Calculated properties

α-quartz SiO<sub>2</sub> (P3<sub>2</sub>21, trigonal), pair made of hydrogen at an interstitial site and a tin substitutional on silicon, lowest-energy structure taken separately for each charge
functional: HSE06 hybrid DFT
remark: not checked against measurements
relaxation volume (charge 0): 33.2 Å³

amorphous InGaO_x (In/Ga = 1/5), Ga atom (neighbours O at 1.82, 1.87, 1.88 and 1.89 Å; nearest metal Ga at 2.89 Å; 6.57 Å from the defect) at an O vacancy holding one H (charge 0; as H on metal; the missing O was bonded to 1 In and 2 Ga; nearest metals Ga at 1.8 Å, Ga at 2.2 Å, In at 2.2 Å, Ga at 2.9 Å and Ga at 3.3 Å)
functional: LAK on r2SCAN geometries
remark: a learned potential made the glass; it may ionize in a larger cell; this form is never the stable one in HSE06
net s spin on the atom (in its PAW sphere): 0.006 electrons
net p spin on the atom (in its PAW sphere): 0.004 electrons
net d spin on the atom (in its PAW sphere): 0.001 electrons

clean diamond(001)-2×1, neutral P atom on C's site, surface cell area 1.01 nm²
functional: RPBE//r2SCAN+rVV10
remark: r2SCAN+rVV10 missed its lab check; a carrier lies partly on the slab's underside; its electronic state is in doubt; the reference's carrier lies at the surface, so it depends on that one's depth
segregation energy from the ninth atomic layer to the third atomic layer (between the dimer rows) (negative if favourable): -2.39 eV
segregation energy from the ninth atomic layer to the fourth atomic layer (between the dimer rows) (negative if favourable): -1.67 eV
segregation energy from the ninth atomic layer to the fourth atomic layer (under a dimer row) (negative if favourable): 0.02 eV
segregation energy from the ninth atomic layer to the sixth atomic layer (negative if favourable): -0.39 eV

HCO coadsorbed with acac on Rh(211) (acac preadsorbed at 1.7 nm⁻²), 1.78 nm² cell, acac: acetylacetonate
functional: optB88-vdW//rev-vdW-DF2
remark: the same calculation in rev-vdW-DF2 missed its lab check on clean surfaces
formation energy (against CH4(g), H2O(g) and H2(g)): 0.91 eV